We ran B3LYP-D4/C-PCM with no outer waters on the [Sc(NH₂O)(H₂O)₅]²⁺ complex in water (distorted pentagonal bipyramidal, singlet, ligand bound by 1 O on N and 1 amine N; ligand, in any protonation state: hydroxylamine) and found that its highest harmonic wavenumber is 3842 cm-1. We ran B3LYP-D4/C-PCM with no outer waters on the [Hg(C₆H₅N₃)(H₂O)₅]²⁺ complex in water (distorted octahedral, singlet, ligand bound by 1 ring N, protonated at ring N; ligand, in any protonation state: benzotriazole) and found that its highest harmonic wavenumber is 3831 cm-1.